## trigonal YCu$_3$Sb$_2$ (space group P-3m1, #164)
PET-OMAD-S (machine-learned potential) results
V/N: 18.3 Å^3/atom

## rhombohedral La$_3$Au$_3$SbP$_2$H$_3$ (space group R3, #146), on the lattice of La3Au3SbAs2H3
DFT-HSE06 results
minimum optical phonon frequency ω$_{min}$ at the Γ point (imaginary modes negative): 50.89 cm⁻¹